Crystal & System & Method & Remark & Stable charge state at the VBM of Al₀.₂₅Ga₀.₇₅N [e] & Thermodynamically stable charge state at E_F = E_CBM in Al₀.₂₅Ga₀.₇₅N [e] \\
\hline
Al_Si near the Si₃N₄/Al₀.₂₅Ga₀.₇₅N polar-face interfaces & 1.7 Å into a-Si₃N₄ from interface 1, where Si₃N₄ meets the metal-polar (0001) face of Al₀.₂₅Ga₀.₇₅N, site with 4 bonds to N & HISS & one site in one model; shallow levels aren't counted & 1 & -1 \\
a Ga vacancy near the interface of SiO2 on the polar faces of Al0.25Ga0.75N & 3.2 Å into the Al0.25Ga0.75N from interface 1, the metal face, (0001), of Al0.25Ga0.75N against SiO2, at a site bonded to 4 N & HSE06 & one site in one model; shallow levels aren't counted; a broken-symmetry spin state & 1 & -3 \\